transition state of the gas-phase protolysis Rh(cod)Cp + HBr → Rh(cod)Br + CpH, singlet path; cod: 1,5-cyclooctadiene
functional: ωB97X-D3(BJ)
unsigned imaginary frequency νi: 456 cm^-1
total Hirshfeld charge of the reactant 1 fragment: 0.47 e

tetragonal hafnium silicate (HfSiO₄) in #141, Cu-on-Hf substitution, charge -1, spin 1, about C2v symmetry, nucleus: Si with 4 O at 1.63 Å, 3.39 Å from the atom with the most spin, mean of 2 alike
functional: HSE06
remark: the isotropic part lacks core polarization
smallest-magnitude principal value of the ²⁹Si hyperfine tensor: -0.81 MHz
²⁹Si principal hyperfine coupling constant (intermediate in magnitude): -1.05 MHz
silicon-29 hyperfine interaction along the principal axis of strongest coupling: -3.50 MHz

monoclinic HfO2 in P21/c, W on Hf's site next to a vacancy of Hf, net spin 0 μB at charge -2 and 1 μB at charge -3
functional: DD-r2SCAN
remark: such values missed their lab check
PL band width W(0 K) for electron capture by the -2 state: 0.52 eV

dissociative electron attachment to gas-phase GaCl₂(NiPr₂) forming NiPr₂⁻ and GaCl₂
functional: PBE0-D3(BJ)//ωB97X-D3(BJ)
remark: not checked against measurements
thermodynamic threshold (T = 0 K): 2.36 eV

amorphous form of Ga₂O₃, O atom (bonded to 3 Ga; 2.38 Å from the defect) at interstitial H (charge -1; as H on metal; nearest metals Ga at 1.7 Å, Ga at 1.9 Å, Ga at 2.8 Å, Ga at 3.2 Å and Ga at 3.3 Å)
functional: LAK on r2SCAN geometries
remark: such values missed their lab check; a learned potential made the glass; usually not the lowest form at this charge
C_Q(¹⁷O): 5.36 MHz

adsorbed CH₂C(CH₂)NCH on Ni–Si-terminated NiSi(010) (lattice constants ordered b < a < c)
functional: rev-vdW-DF2
nearest surface Si distance from adsorbate C: 1.85 Å
nearest surface Si distance from adsorbate N: 1.88 Å
nearest surface Ni distance from adsorbate C: 2.19 Å
longest intra-adsorbate C-N bond length: 1.41 Å
maximum C–C bond distance in the adsorbate: 1.50 Å

otherwise H-covered InN(0001), reaction H2O(g) + Cl* → OH* + HCl(g) (exchange with a surface group; the molecule's H atom bonds to the surface group's Cl atom, and the rest of the molecule stays on the surface) at a surface In atom, H on three top atoms in four, a neighbouring In bears H, 1.30 nm² cell
functional: rev-vdW-DF2//r2SCAN+rVV10
remark: not checked against measurements; no saddle was found
activation energy from the adsorbed state: 1.87 eV

Cu in Fm-3m, cleavage through a sheet of Ru on Cu sites in the (111) plane, 9.04 Ru per nm² or 1 per 2 primitive cells of the plane, neutral cell, cut between atomic planes 2.06 Å apart
functional: PBEsol on rescaled r2SCAN geometries
remark: not checked against measurements
change in rigid work of separation per Ru atom relative to the pure crystal: 0.27 eV
maximum traction under rigid separation (estimated at the r2SCAN peak-traction opening): 27.2 GPa
relative shift of the maximum traction from the pure-crystal value, estimated at the opening of maximum traction in r2SCAN: 15.3 %

AlN(10-10) with NH₂ and H coadsorbed one per site on all first-layer Al and N atoms respectively, band of the bend of NH bonded to three Al (the 4th highest in wavenumber of 4 such; 2 modes per cell) at the reacting site before the step N-H* + N-Hf(NH2)3* → (N)2Hf(NH2)2* + NH3 (earlier: HfCl4 binds at N-H and loses Cl as HCl, then NH3 replaces the grafted group's Cl with NH2, releasing HCl (three times)), 0.9 nm² surface cell
functional: PBEsol
remark: not checked against measurements; another conformer than in r2SCAN+rVV10; rough, from few k-points
sum of the two in-plane components of the infrared intensity per cell: 320 km/mol

cubic AlSc in #221, vacancy-mediated migration of Be, substitutional on the Al site, paired with V_Al
functional: optB86b-vdW on r2SCAN geometries
remark: the same calculation in r2SCAN missed its lab check; the whole cell distorts, so it may depend on the cell's size; an upper bound
Ea for diffusion at constant cv: 2.54 eV

Y,V-codoped polar orthorhombic ZrO₂ (Pca2₁) with 6.25% Y and 6.25% V on the cation sites, no applied stress, one SQS realization with cell contents Zr₂₈Y₂V₂O₆₄
functional: HSE06
remark: not checked against measurements; the polar phase is strongly distorted; uncertain, as one strain is very soft
Hill-averaged bulk modulus: 174 GPa
Hill shear modulus, GH: 60 GPa

reaction cyclo[C(CH₃)(SiI₃)CHCHCHCH]* → cyclo[C(CH₃)(SiI₂)CHCHCHCH]* + I* on Si-terminated HfSi(210) (axes b < c < a)
functional: rev-vdW-DF2
remark: not checked against measurements; an adsorbate has partly split
surface reaction energy ΔE, each adsorbate in its own cell: -1.60 eV

non-crystalline In-Ga oxide of metal composition In:Ga = 1:1, Ga atom (neighbours O at 1.88, 1.93, 1.95, 1.98 and 2.06 Å; nearest metal Ga at 2.93 Å), defect-free, melt-quenched sample 8
functional: r2SCAN ΔSCF
remark: not checked against measurements; a learned potential made the glass
Ga 2p chemical shift in binding energy, referenced to the average of all Ga sites in the defect-free film: -0.40 eV

substitutional Sb on a Si site at the tetragonal MoSi₂(110)/bilayer-graphene coincidence interface, one solute atom per 0.71 nm², matched at 4:13 surface cells, rotated by 13.9°, graphene strained by 2.1% and 1.8%
functional: r2SCAN+rVV10
remark: not checked against measurements; an idealized interface, with no sites tried inside the graphene
bulk-to-free-surface segregation energy of a substitutional solute, bulk MoSi₂ to MoSi₂ fracture surface (negative ⇒ segregation favoured): -2.44 eV

α-cristobalite SiO₂(101) slab terminated by 2.4 Me3SiO and 2.4 OH groups per nm² of surface, C atom (in a molecule with no bond to the surface; bonded to 2 H, N and C; one of 8 alike) of intact adsorbed Hf(NEt2)4, adsorbate coverage of 0.61 per nm²
functional: PBEsol ΔSCF on r2SCAN+rVV10 geometries
remark: not checked against measurements; one of several forms of this termination
core-level C 1s binding-energy shift (relative to C bonded to 2 H, N and C in gaseous Hf(NEt2)4, a mean over 8 such atoms): -0.71 eV

amorphous Ga-Zn oxide (Ga:Zn = 1:2), O atom (bonded to 2 Ga and 1 Zn at 1.86 to 1.96 Å) (the lower in coupling of 2 such), defect-free, quenched sample 5
functional: HSE06 on r2SCAN geometries
remark: such values missed their lab check; a learned potential made the glass
C_Q(¹⁷O): 5.05 MHz

cubic calcium fluoride (CaF₂) in #225, N interstitial defect, at the lowest point of the migration energy curve
functional: PBEsol
remark: a rival form or path lies close; the supercell may bias an open shell's anisotropy; not checked against measurements
minimum eigenvalue of the elastic dipole tensor P(q = -1), electron chemical potential at the VBM (positive for a defect that expands the host): 3.8 eV
intermediate principal value of the elastic dipole tensor (positive = expansive) for charge state -1, Fermi level at the VBM: 8.2 eV
elastic dipole tensor, max. principal value (q = -1, EF at VBM, > 0 for expansion): 8.8 eV

noncentrosymmetric orthorhombic Pca2₁ polymorph of Hf₀.₅Zr₀.₅O₂, biaxially strained (+3%) (011) film, single Hf₁₆Zr₁₆O₆₄ SQS, coherent polarization reversal, O-crossing path through Pbcm (cation planes traversed)
functional: r2SCAN+rVV10
mean distance moved by the anions relative to the cations: 0.777 Å
Z* of an anion averaged over its travel: -2.06 e

the reaction (CH3)2NNH2* → CH3N(CH2)NH2* + H* on Rh(111) precovered with 3.0 PF3 per nm², 1.01 nm² cell
functional: rev-vdW-DF2
remark: this method missed its lab check on clean surfaces' barriers; the barrier may be too high, as the path starts above the reactants' lowest state; the layer rearranges into a higher form than its reference, and a lower one may exist
ETS − EIS, with the adsorbed reactant as initial state: 1.10 eV
ΔΔE_TS (covered − clean, each vs. gas phase): 0.09 eV

β-Si3N4(0001) with 6.0 NH2 and 6.0 NH per nm², band of the scissor of NH2 bonded to Si (4 modes per cell) at the reacting site before the step N-H* + HfCl4 → N-HfCl3* + HCl, 1.5 nm² cell
functional: PBEsol
remark: not checked against measurements
IR band intensity per simulation cell (electric field along the surface normal): 120 km/mol

4H-silicon carbide, Sc-Sc pair (Sc_Si–Sc_Si), both on k sites of Si, spin moment 1 μB in charge state -1 and 0 μB in charge state -2
functional: DD-r2SCAN
remark: the pair isn't bound at some charges; such values missed their lab check
ΔE_rel at q = -1, initial geometry q = -2: 0.35 eV
mean number of phonons emitted (Huang–Rhys factor) on relaxing in charge state -1 from the charge -2 geometry: 5.5
energy of the effective phonon mode at charge -1, 1D configuration coordinate for the -1/-2 transition: 56 meV
ΔE_rel at q = -2, initial geometry q = -1: 0.39 eV
mean number of phonons emitted (Huang–Rhys factor) on relaxing in charge state -2 from the charge -1 geometry: 5.8
energy of the effective phonon mode at charge -2, 1D configuration coordinate for the -1/-2 transition: 59 meV

isolated chlorine adatom on an unsupported 2H-WTe₂ monolayer
functional: rev-vdW-DF2
remark: not checked against measurements
formation enthalpy of the neutral defect with respect to Cl₂(g): -0.17 eV

SiI₂CH₃ surface species on tetragonal MoSi₂(110) with Mo and Si in the outermost layer
functional: rev-vdW-DF2
nearest surface Mo distance from adsorbate Si: 2.46 Å
shortest Si_ads–Si_surf distance: 2.85 Å
nearest surface Mo distance from adsorbate I: 2.88 Å
d_C–H of the adsorbed species: 1.10 Å
d_C–Si of the adsorbed species: 1.89 Å
longest intra-adsorbate Si-I bond length: 2.85 Å

monoclinic zirconium dioxide in #14, Ga-C pair (Ga_Zr–C_O), charge 0, spin 1/2, on the O site with 3 Zr at a mean 2.09 Å, about C1 symmetry, nucleus: Ga with 3 O at 1.86 to 1.99 Å and 1 C at 1.92 Å, part of the defect, 1.92 Å from the atom with the most spin
functional: HSE06
remark: this charge is never the stable one; the isotropic part lacks core polarization
⁶⁹Ga principal hyperfine coupling constant (smallest in magnitude): -133 MHz
gallium-69 hyperfine parameter along the principal axis of second-strongest coupling: -151 MHz
largest-magnitude principal value of the ⁶⁹Ga hyperfine tensor: -152 MHz